Simulation summary

Compound	Space group	Method	Remark	Energy of mixing from TaNb2Mo3 and TaNb2W3 in the P2/m structure [meV/atom]
Ta2Nb4Mo3W3	Cm, #8	rev-vdW-DF2	doubtful: it includes the strain energy of another functional's geometry	-1.383